DFT results

Compound & Symmetry & Case & Functional & Remark & Result & measured \\
\hline
CuIn4AlTe8 & P-42m, No. 111 & - & B3LYP & - & calculated smallest direct gap 1.401 eV & - \\
CaPbTeO6 & P312, No. 149 & keeping the SrPbTeO6 lattice & r²SCAN & - & hole mass (harmonic mean over directions) 4.822 m_e; shear modulus (Hill average) 34.79 GPa; Young's modulus (Hill average) 88.79 GPa; elastic constant C11 173.2 GPa; elastic constant C12 85.60 GPa & - \\
HfOSe & P4/nmm, No. 129 & -1.5% (110) biaxial strain & DD-r2SCANH & - & calculated band gap 1.61 eV & - \\
TlSiTe3 & C2/m & - & r²SCAN & doubtful: it includes the strain energy of another functional's geometry & energy of formation -0.11 eV/atom & - \\
NdNb2Al4 & I4/mmm, No. 139 & - & PBEsol & doubtful & volume 18.4 Å³/atom & - \\
anticotunnite magnesium silicide & - & -1.6% [001] uniaxial strain & BEEF-vdW & - & calculated band gap 0.00 eV & unstrained Mg2Si (antifluorite, Fm-3m): band gap = 0.77 eV (0 K) \\
ZrSi3C4 & Amm2, No. 38 & keeping the TiSi3C4 lattice & revTPSS & - & calculated smallest direct gap 1.579 eV & - \\
Ta9Cu & Cmmm, No. 65 & - & r²SCAN & - & density 16.03 g/cm³; mean distance to the nearest neighbour 2.785 Å; lattice constant a 3.361 Å; lattice constant b 4.586 Å; lattice constant c 22.74 Å; mean distance from the Ta site to its 14 nearest neighbours 3.033 Å & - \\